BEEF-vdW on rev-vdW-DF2 geometries run on (111) face of bare rhodium, ordered monolayer of the thiol C11H25NS (R-SH → RS* + ½ H2, R = 11-aminoundecyl) (remark: this kind of calculation missed its lab check) finished: molecular areal density of lowest energy per molecule (candidates 4.02, 4.6 and 5.36) = 5.36 molecules/nm²
optB88-vdW on rev-vdW-DF2 geometries run on bare Al(111), ordered monolayer of the phosphonic acid C11H25O4P (R-PO(OH)2 → RPO3H* + ½ H2, R = 11-hydroxyundecyl) (remark: this kind of calculation missed its lab check) finished: molecular areal density of lowest energy per molecule (candidates 3.63, 4.15 and 4.84) = 4.15 molecules/nm²
BEEF-vdW on rev-vdW-DF2 geometries run on bare NiAl(110), ordered monolayer of the carboxylic acid C12H25NO2 (R-COOH → RCOO* + ½ H2, R = 11-aminoundecyl) (remark: this kind of calculation missed its lab check) finished: packing density with the lower energy per molecule (3.46 vs. 4.33) = 3.46 molecules/nm²
BEEF-vdW on rev-vdW-DF2 geometries run on bare CoSi2(111), ending in a Si-Co-Si trilayer, ordered monolayer of the thiol C10H5F17S (R-SH → RS* + ½ H2, R = 1H,1H,2H,2H-perfluorodecyl) (remark: this kind of calculation missed its lab check) finished: molecular areal density of lowest energy per molecule (candidates 2.34, 2.73 and 3.28) = 2.73 molecules/nm²
optB88-vdW on rev-vdW-DF2 geometries run on bare RuO2(110), ordered monolayer of the carboxylic acid C19H38O2 (R-COOH → RCOO* + H*, R = octadecyl, H* on a surface anion) (remark: this kind of calculation missed its lab check; r2SCAN+rVV10's magnetism here may be an artefact; at one density or more, not every molecule is bonded to the surface; at one density or more, protons moved, so the layer isn't quite the equation's product; at one density or more, without spin, though the layer may be magnetic) finished: molecular areal density of lowest energy per molecule (candidates 2.55, 3.4 and 5.1) = 2.55 molecules/nm²
rev-vdW-DF2 run on bare rutile SnO2(110), ordered monolayer of the phosphonic acid C11H25O4P (R-PO(OH)2 → RPO3H* + H*, R = 11-hydroxyundecyl, H* on a surface anion) (remark: this kind of calculation missed its lab check; sensitive to the slab's thickness; at one density or more, not every molecule is bonded to the surface; at one density or more, a proton has passed between the heads, so the equation gives their average form; at one density or more, protons moved, so the layer isn't quite the equation's product) finished: molecular areal density of lowest energy per molecule (candidates 2.33, 3.11 and 4.66) = 2.33 molecules/nm²
optB88-vdW on rev-vdW-DF2 geometries run on bare (1-102) surface of α-Al2O3, ordered monolayer of the carboxylic acid C9H18O2 (R-COOH → RCOO* + H*, R = octyl, H* on a surface anion) (remark: this kind of calculation missed its lab check) finished: packing density with the lower energy per molecule (2.74 vs. 4.11) = 4.11 molecules/nm²
rev-vdW-DF2 run on bare Re(0001), ordered monolayer of the carboxylic acid C7H6O2 (R-COOH → RCOO* + ½ H2, R = phenyl) (remark: this kind of calculation missed its lab check; at one density or more, a ring has leant over, and binds through its carbons) finished: molecular areal density of lowest energy per molecule (candidates 3.81, 4.36 and 5.08) = 3.81 molecules/nm²
r2SCAN+rVV10 on rev-vdW-DF2 geometries run on clean (10-10) facet of AlN, ordered monolayer of the carboxylic acid C19H38O2 (R-COOH → RCOO* + H*, R = octadecyl, H* on a surface anion) (remark: this kind of calculation missed its lab check) finished: molecular areal density of lowest energy per molecule (candidates 2.59, 3.24 and 4.32) = 3.24 molecules/nm²
rev-vdW-DF2 run on clean (110) facet of RuAl, ordered monolayer of the amine C4H11N (R-NH2 → RNH2*, R = butyl) (remark: this kind of calculation missed its lab check; r2SCAN+rVV10's magnetism here may be an artefact) finished: molecular areal density of lowest energy per molecule (candidates 3.19, 3.99 and 5.32) = 3.19 molecules/nm²
rev-vdW-DF2 run on bare tetragonal SrTiO3(001), SrO-ended, ordered monolayer of the carboxylic acid C11H5F17O2 (R-COOH → RCOO* + H*, R = 1H,1H,2H,2H-perfluorodecyl, H* on a surface anion) (remark: this kind of calculation missed its lab check) finished: molecular areal density of lowest energy per molecule (candidates 1.65, 2.2 and 3.3) = 1.65 molecules/nm²
optB88-vdW on rev-vdW-DF2 geometries run on (111) face of bare gold, ordered monolayer of the phosphonic acid C4H11O3P (R-PO(OH)2 → RPO3* + H2, R = butyl) (remark: this kind of calculation missed its lab check; without the herringbone reconstruction) finished: molecular areal density of lowest energy per molecule (candidates 3.43, 3.92 and 4.58) = 3.43 molecules/nm²
r2SCAN+rVV10 on rev-vdW-DF2 geometries run on bare TiN(100), ordered monolayer of the thiol C7H8S (R-SH → RS* + ½ H2, R = benzyl) (remark: this kind of calculation missed its lab check) finished: molecular areal density of lowest energy per molecule (candidates 3.2, 3.74 and 4.48) = 3.74 molecules/nm²
r2SCAN+rVV10 on rev-vdW-DF2 geometries run on Si(110) with every atop Si site capped by one H atom, ordered monolayer of the alkyne C6H10 (Si-H* + R-C≡CH → Si-CH=CHR*, R = butyl) (remark: this kind of calculation missed its lab check) finished: packing density with the lower energy per molecule (3.19 vs. 4.79) = 3.19 molecules/nm²
optB88-vdW on rev-vdW-DF2 geometries run on (111) face of bare platinum, ordered monolayer of the carboxylic acid C13H26O2 (R-COOH → RCOO* + ½ H2, R = dodecyl) (remark: this kind of calculation missed its lab check) finished: molecular areal density of lowest energy per molecule (candidates 3.75, 4.28 and 5) = 4.28 molecules/nm²
rev-vdW-DF2 run on bare monoclinic ZrO2(001), ordered monolayer of the carboxylic acid C5H10O2 (R-COOH → RCOO* + H*, R = butyl, H* on a surface anion) (remark: this kind of calculation missed its lab check; at one density or more, includes a rearrangement of the surface) finished: packing density with the lower energy per molecule (2.48 vs. 3.73) = 2.48 molecules/nm²
optB88-vdW on rev-vdW-DF2 geometries run on bare Co(0001), ordered monolayer of the alkyne C20H38 (R-C≡CH → RCC* + ½ H2, R = octadecyl) (remark: this kind of calculation missed its lab check) finished: molecular areal density of lowest energy per molecule (candidates 3.81, 4.76 and 5.44) = 4.76 molecules/nm²